{"formula": "the gas-phase silylation MoCl4 + Si2Cl6 → Mo(SiCl3)Cl3 + SiCl4", "xc": "r²SCAN-D4//ωB97X-D3(BJ)", "remark": "not checked against measurements", "ΔH‡ (298 K, triplet path, vs. separated reactants) [kJ/mol]": 170.6}
{"formula": "the gas-phase reaction Hf(CH3O)(MeCp)2(CH3) + SiH(NH2)3 → HfH(CH3O)(MeCp)(CH3) + Si(NH2)3(cyclo[C(CH3)CHCHCHCH])", "case": "second reactant: a molecular model of a hydride on nitride; surface modeled: silicon nitride", "xc": "PBE0-D3(BJ)//ωB97X-D3(BJ)", "remark": "not checked against measurements; the saddle lies below the separated products; another of the model's groups binds in the highest saddle, which may lie too low", "enthalpy barrier at 298 K with respect to the free reactants on the singlet potential energy surface [kJ/mol]": 147.3}
{"formula": "AlH2F + SiH4 → AlH3 + SiH3F (gas-phase ligand exchange)", "xc": "PBE0-D3(BJ)//ωB97X-D3(BJ)", "remark": "not checked against measurements; the saddle lies below the separated products", "enthalpy barrier at 298 K with respect to the free reactants on the singlet potential energy surface [kJ/mol]": 44.2}
{"formula": "VOCl3 + SiH2Cl2 → VH(O)Cl2 + SiHCl3 (gas-phase ligand exchange)", "xc": "PW6B95-D3(BJ)//ωB97X-D3(BJ)", "remark": "not checked against measurements", "enthalpy barrier at 298 K with respect to the free reactants on the singlet potential energy surface [kJ/mol]": 87.1}
{"formula": "MoI4 + SiHCl3 → Mo(SiCl3)I3 + HI (silylation, gas phase)", "xc": "r²SCAN-D4//ωB97X-D3(BJ) (ωB97X-V for some structures)", "remark": "not checked against measurements", "ΔH‡ (298 K, triplet path, vs. separated reactants) [kJ/mol]": 114.0}
{"formula": "gas-phase abstraction Rh(Me-amd)(CO)2 + NH2 → Rh(CH3NC(CH3)NCH2)(CO)2 + NH3", "case": "Me-amd: N,N'-dimethylacetamidinate", "xc": "r²SCAN-D4//ωB97X-D3(BJ)", "remark": "the same calculation in ωB97M-V missed its lab check on activation energies", "enthalpy of the doublet transition state relative to the separated reactants at 298 K [kJ/mol]": -40.0}
{"formula": "bimolecular oxidative-addition reaction between Mo(CH2CHCHCH2)2(g) and NH3(g) producing MoH(CH2CHCHCH2)2(NH2)(g)", "xc": "r²SCAN-D4//ωB97X-D3(BJ)", "remark": "the same calculation in ωB97M-V missed its lab check on activation energies", "ΔH‡ (298 K, triplet path, vs. separated reactants) [kJ/mol]": 54.8}
{"formula": "gas-phase formation of SiH2BrN(CH3)2 and H2 from SiH3N(CH3)2 and HBr by protonolysis", "xc": "r²SCAN-D4//ωB97X-D3(BJ)", "remark": "the same calculation in ωB97M-V missed its lab check on activation energies", "enthalpy barrier at 298 K with respect to the free reactants on the singlet potential energy surface [kJ/mol]": 82.0}
{"formula": "the gas-phase protolysis SiH2I2 + HN(CH3)2 → SiHI2N(CH3)2 + H2", "xc": "CCSD(T)//ωB97X-D3(BJ)", "remark": "the same calculation in ωB97M-V missed its lab check on activation energies; its basis overbinds saddles with such heavy atoms, so the barrier is probably too low", "enthalpy barrier at 298 K with respect to the free reactants on the singlet potential energy surface [kJ/mol]": 113.7}
{"formula": "Cu(acac)2 + NH2 → Cu(CH3C(O)CHC(CH2)O)(acac) + NH3 in the gas phase", "case": "acac: acetylacetonate", "xc": "r²SCAN-D4//ωB97X-D3(BJ)", "remark": "the same calculation in ωB97M-V missed its lab check on activation energies", "ΔH‡ (298 K, triplet path, vs. separated reactants) [kJ/mol]": 1.9}
{"formula": "the gas-phase protolysis RhCl3 + (CH3)3CNH2 → Rh((CH3)3CNH)Cl2 + HCl", "xc": "PW6B95-D3(BJ)//ωB97X-D3(BJ)", "remark": "the same calculation in ωB97M-V missed its lab check on activation energies; the saddle lies below the separated products; a ground state's spin is unsure", "enthalpy barrier at 298 K with respect to the free reactants on the singlet potential energy surface [kJ/mol]": -30.7}
{"formula": "gas-phase reaction MoCp2 + B(OH)(OSiH3)2 → MoH(OB(OSiH3)2)Cp2", "case": "second reactant: a molecular model of boron's hydroxyl; surface modeled: silica", "xc": "r²SCAN-D4//ωB97X-D3(BJ)", "remark": "not checked against measurements", "enthalpy barrier at 298 K with respect to the free reactants on the singlet potential energy surface [kJ/mol]": 20.4}
{"formula": "gas-phase abstraction Rh(EtCp)(chd) + OH → Rh(cyclo[C(CHCH3)CHCHCHCH])(chd) + H2O", "case": "chd: 1,3-cyclohexadiene", "xc": "PBE0-D3(BJ)//ωB97X-D3(BJ)", "remark": "the same calculation in ωB97M-V missed its lab check on activation energies; a lower saddle may exist", "enthalpy of the doublet transition state relative to the separated reactants at 298 K [kJ/mol]": -19.2}
{"formula": "the gas-phase ligand exchange NbH3Cp2 + AlCl3 → NbH2Cp2Cl + AlHCl2", "xc": "r²SCAN-D4//ωB97X-D3(BJ)", "remark": "not checked against measurements; the saddle lies below the separated products", "enthalpy barrier at 298 K with respect to the free reactants on the singlet potential energy surface [kJ/mol]": -3.6}
{"formula": "the gas-phase protolysis Hf(CH3O)4 + PH3 → Hf(CH3O)3(PH2) + CH3OH", "xc": "PBE0-D3(BJ)//ωB97X-D3(BJ)", "remark": "the same calculation in ωB97M-V missed its lab check on activation energies; the saddle lies below the separated products", "enthalpy barrier at 298 K with respect to the free reactants on the singlet potential energy surface [kJ/mol]": 87.4}
{"formula": "gas-phase abstraction Nb((CH3)3CN)(N(CH3)2)3 + OH → Nb(CH3C(CH2)(CH3)N)(N(CH3)2)3 + H2O", "xc": "r²SCAN-D4//ωB97X-D3(BJ)", "remark": "the same calculation in ωB97M-V missed its lab check on activation energies", "enthalpy of the doublet transition state relative to the separated reactants at 298 K [kJ/mol]": -39.3}